Computed values

With HSE06, we obtain for the V$_{Ga}$–H$_{i}$ center in GaP (gallium phosphide) (charge 0, spin 1, about C3v symmetry, nucleus: P with 4 Ga at 2.36 to 2.38 Å, 3.91 Å from the atom with the most spin, mean of 6 alike) (remark: the isotropic part lacks core polarization) an isotropic ³¹P hyperfine coupling a of 13.4 MHz and an axial ³¹P hyperfine coupling b (A∥ = a + 2b) of 8.54 MHz.
Calculations on an In$_{P}$ center in InP (indium phosphide) (charge +3, spin 1/2, about Cs symmetry, nucleus: P with 4 In at 2.49 to 2.57 Å, 4.51 Å from the atom with the most spin, mean of 2 alike) with r2SCAN on HSE06 geometries (remark: this charge is never the stable one; the isotropic part lacks core polarization) yield an isotropic ³¹P hyperfine coupling a of 44.4 MHz and an axial ³¹P hyperfine coupling b (A∥ = a + 2b) of 18.0 MHz.
With HSE06, we obtain for the La$_{Hf}$–P$_{Si}$ center in hafnon (hafnium silicate) (charge -1, spin 1/2, about C1 symmetry, nucleus: P with 4 O at 1.58 to 1.68 Å, part of the defect and with the most spin) (remark: this charge is never the stable one; the isotropic part lacks core polarization) an isotropic ³¹P hyperfine coupling a of 2788 MHz and an axial ³¹P hyperfine coupling b (A∥ = a + 2b) of 136 MHz.
With PBEsol on HSE06 geometries, we obtain for the P$_{Si}$–P$_{Si}$ center in zircon-type ZrSiO$_4$ (charge +1, spin 1/2, about Cs symmetry, nucleus: P with 4 O at 1.52 to 1.55 Å, part of the defect, 3.7 Å from the atom with the most spin) (remark: this charge is never the stable one; the isotropic part lacks core polarization; in a test radical the isotropic part was over 25% off the all-electron value) an isotropic ³¹P hyperfine coupling a of 4.26 MHz and an axial ³¹P hyperfine coupling b (A∥ = a + 2b) of 4.50 MHz.